{"compound": "tetragonal intermetallic NiAgCu2", "space_group": "I-4m2", "method": "DFT-PBEsol", "product of resistivity and electron mean free path, averaged over directions [10⁻¹⁶ Ω m²]": 8.342, "in-plane ρλ product [10⁻¹⁶ Ω m²]": 8.621, "c-axis resistivity–mean free path product [10⁻¹⁶ Ω m²]": 7.836, "Poisson's ratio from the Hill-averaged bulk and shear moduli": 0.363, "longitudinal wave velocity of the polycrystalline aggregate [km s⁻¹]": 4.860, "polycrystalline transverse sound velocity [km s⁻¹]": 2.256}
{"compound": "trigonal palladium platinum silver sulfide Pd3PtAg2S6", "space_group": "P-3m1", "method": "DFT-r2SCAN", "atomic volume [Å^3/atom]": 18.6}
{"compound": "monoclinic InB3Sb4", "space_group": "Cm", "method": "MACE-MPA-0 (machine-learned potential)", "remark": "without LO-TO splitting", "top zone-centre optical mode [cm-1]": 466}
{"compound": "GaAl3P2Bi2", "space_group": "R3m", "system": "+1.5% biaxial strain in the (0001) plane, other dimensions held", "method": "DFT-PBEsol", "E_strain [meV atom⁻¹]": 4.751, "average of the two in-plane principal stresses (tension taken as positive) [GPa]": 1.911}